Formula, System, Functional, Remark, Quadrupole coupling C_Q of ⁷¹Ga [MHz], Field-gradient asymmetry η
amorphous Ga-Zn mixed oxide with a molar Ga-to-Zn ratio of 5:1, "Ga atom (bonded to 4 O; 3.34 Å from the defect) at an O vacancy holding one H (charge -1; as H on metal; the missing O was bonded to 3 Ga; nearest metals Ga at 1.6 Å, Ga at 1.7 Å, Ga at 2.2 Å, Ga at 3.2 Å and Ga at 3.3 Å)", r2SCAN, such values missed their lab check; a learned potential made the glass; metals trap two of the electrons, 16.7, 0.77
amorphous In-Ga mixed oxide with a molar In-to-Ga ratio of 1:5, "Ga atom (with a share of the trapped electrons; neighbours O at 1.86, 1.90 and 1.99 Å; nearest metal Ga at 2.41 Å; 3.02 Å from the defect) at interstitial H (charge -1; as a hydroxyl; nearest metals Ga at 2.6 Å, Ga at 2.7 Å, Ga at 2.8 Å, Ga at 2.9 Å and Ga at 3.0 Å)", HSE06 on r2SCAN geometries, "such values missed their lab check; a learned potential made the glass; metals trap two of the electrons, and in HSE06 such forms are almost never as stable as charge +1; includes a lasting rearrangement of the glass", -27.0, 0.79